First-principles data

crystal & space group & case & theory & remark & result \\
\hline
a-Al2O3 with an OH site density of 7.2 sites/nm² & - & reaction C3H7Cl2Si* + H2 → C3H8Cl2Si + H* at a full inhibitor layer of trichloro(propyl)silane (bound by Si(nPr)Cl3 + H* → SiC3H7Cl2* + HCl; 2.7 per nm²), 1.11 nm² cell, gas at 10 Pa & transition-state theory on rev-vdW-DF2//r²SCAN+rVV10 & r2SCAN+rVV10 missed its lab check on layers' densities and losses; one patch of a glass that a learned potential made; other bonds change too; the slab has a lower form & Arrhenius activation energy for product desorption into the gas phase at 250 °C 0.64 eV; lg(k_des/s⁻¹) for gaseous product desorption, T = 250 °C 12.2 \\
a-Ta2O5 with an OH site density of 4.7 sites/nm² & - & reaction O-H* + MoO2Cl2 → O-MoO2Cl* + HCl at a full inhibitor layer of trimethoxy(propyl)silane (bound by Si(nPr)(OMe)3 + H* → SiC5H13O2* + CH4O; 1.6 per nm²), less one molecule per cell,, 1.27 nm² cell, gas at 10 Pa & transition-state theory on optB88-vdW//r²SCAN+rVV10 & not checked against measurements; an unconfirmed saddle; one patch of a glass that a learned potential made; the slab has a lower form; with estimated vibrations & Ea(from adsorbed state, 400 °C) in the Arrhenius rate law 0.63 eV; log k (base 10, k in s⁻¹) for the surface reaction from the adsorbed state at 400 °C 8.5; log10 of the reactive uptake coefficient at 400 °C -1.0 \\
a single Cu adatom on two layers of pseudomorphic Ta on Mo(110) & - & - & RPBE & not checked against measurements; the added element's arrangement is assumed & adatom migration barrier for hopping in the most favourable direction 0.256 eV \\
single cadmium adatom on an unsupported perfect monolayer of h-BN & - & at the transition state for passing through & r²SCAN+rVV10 & - & magnitude of z relative to the sheet midplane 0.59 Å; Bader charge on the Cd atom 0.63 e; site-projected moment of Cd (Hirshfeld scheme) 0.00 μ_B; total spin magnetic moment 0 μ_B; distance of closest approach between Cd and N atoms 2.07 Å; distance of closest approach between Cd and B atoms 2.08 Å \\
yttrium-doped tetragonal ZrO2 (space group P42/nmc) with Y on 6.25% of its cation sites and compensating vacancies on 1.56% of its O sites & - & clamped to the polar phase's (111) plane at +1% biaxial strain, in its own lowest orientation, one quasi-random Zr30Y2O63 cell & DFT (PBEsol) & the same calculation in r2SCAN+rVV10 missed its lab check & energy relative to the polar orthorhombic Pca2_1 film -1.0 meV per formula unit \\
β-Si3N4(0001) slab carrying 6.0 OH and 6.0 NH surface groups per nm² & - & reaction O-H* + SiMe2(NMe2)2 → O-SiMe2(NMe2)* + HNMe2 (SiMe2(NMe2)2 = bis(dimethylamino)dimethylsilane), 1.50 nm² cell, gas at 10 Pa & transition-state theory on r²SCAN+rVV10 & not checked against measurements; the slab has a lower form & Arrhenius activation energy for product desorption into the gas phase at 250 °C 0.79 eV; log10 A (s⁻¹) for desorption of the gaseous product at 250 °C 16.6; lg(k_des/s⁻¹) for gaseous product desorption, T = 250 °C 9.0 \\
gas-phase reaction SnBr3 → SnBr2 + Br & - & - & r²SCAN-D4//PBE0-D3(BJ) & - & bond dissociation energy at 298 K (as an enthalpy) 159.5 kJ mol⁻¹ \\
boron phosphide (BP) & #216 & 90-degree Shockley partial, Burgers vector 1/6⟨112⟩, line along ⟨110⟩, glide plane (111), core structure: glide set, with the double-period reconstruction, dipole array with cores 16 Å apart & DFT (r2SCAN) & the same calculation in HSE06 missed its lab check & HOMO position above bulk Ev, both cores considered, bulk bandgap 1.42 eV 0.19 eV; E_LUMO − E_VBM(bulk), lowest over both cores (bulk Eg = 1.42 eV) 0.96 eV \\
H–S pair (neutral atoms, isolated) & - & lowest electronic state found, relative to the separate atoms & scalar-relativistic MP2 & not checked against measurements & interatomic potential at 0.25 Å 269.3 eV; interatomic potential at 0.3 Å 191.2 eV; interatomic potential at 0.35 Å 141.2 eV; interatomic potential at 0.4 Å 106.2 eV; interatomic potential at 0.45 Å 80.27 eV; interatomic potential at 0.5 Å 60.51 eV \\
one N atom replacing one O atom in amorphous In-Zn oxide (In:Zn atomic ratio 1:5) & - & at an O site originally bonded to Zn at 1.98 Å, Zn at 2.01 Å, In at 2.16 Å, In at 2.23 Å & DFT (r2SCAN) & a learned potential made the glass; not checked against measurements, and a related check on crystals missed; a single hole may be bound too weakly; one site in one model & effective correlation energy U_eff 0.37 eV \\
freestanding ZrO2 membrane with (110) faces and 4 cation layers, derived from the tetragonal P42/nmc polymorph & - & indexed on a 3.6 × 3.6 × 5.2 Å cell, bare, held to its symmetry & HSE06 on r²SCAN+rVV10 geometries & not checked against measurements; keeps its phase only while its symmetry is held & γ_surf (mean of both faces) 2.0 J/m^2; E_rel (reference: bulk monoclinic P21/c) 923.2 meV per cation; absolute electrostatic potential energy difference between the vacuum regions on either side of the slab 0.00 eV \\
AlMe3 adsorbed on hydroxylated tetragonal SrTiO3(001), SrO-ended, with 3.3 OH that bridge two Sr and 3.3 lattice OH per nm² & - & coverage 0.83 per nm², intact & HSE06-D3//r²SCAN+rVV10 & not checked against measurements; the real surface's reconstruction is left out; counts from the monomer, though the vapour can be largely dimers; the surface is metastable, as it has a lower form; a bond of the surface opens & electronic adsorption energy ΔE_ads, exothermic negative -2.74 eV \\
elementary step cyclo[CH(O)CHCHCHCHCH]* + O* -> cyclo[CCH(O)CHCHCHCH]* + OH* on the Ru(10-11) surface & - & - & r²SCAN+rVV10//rev-vdW-DF2 & the same calculation in rev-vdW-DF2 missed its lab check & barrier height from the separately adsorbed reactants 1.71 eV \\
the reaction C2H2* → CHC* + H* on Co/Si-terminated CoSi(100) & - & - & harmonic transition-state theory on optB88-vdW//rev-vdW-DF2 & the same calculation in rev-vdW-DF2 missed its lab check on barriers & log10 of the rate constant of the forward reaction in s⁻¹ at 200 °C 5.7; log10 of the rate constant of the forward reaction in s⁻¹ at 300 °C 7.0; log10 of the rate constant of the forward reaction in s⁻¹ at 400 °C 8.0; base-10 logarithm of the per-site reverse rate constant in s⁻¹ at 300 °C and unit coverages 9.9; log₁₀ of the surface reaction probability per collision from the gas phase at 300 °C 0.0 \\
monoclinic HfO2 & P21/c & P on O's site, on the O site with 4 Hf neighbours at a mean 2.20 Å, net spin 0 μB at charge +5 and 1 μB at charge +4, in a metastable form at charge +5 & HISS & it has rearranged away from the named sites; one charge is never the lowest (negative U); an unsure charge correction & mass-weighted atomic displacement between the relaxed +5 and +4 charge states 6.81 amu^½ Å; maximum atomic displacement between charge states +5 and +4 0.87 Å \\
Si(001)-(2×1):H surface, apart from the reacting sites & - & reaction SiHCl(g) → SiHCl* (addition to dangling bonds; the Si atom bridges the two sites) at the two atoms of one dimer (bare Ge and bare Ge), 2.36 nm² cell & ωB97M-V//r²SCAN+rVV10 & r2SCAN+rVV10 missed its lab check on barriers; a barrierless path may exist & surface reaction barrier from the adsorbed reactant, E_act 0.17 eV; relative energy of the transition state (zero = separated reactants) -1.73 eV \\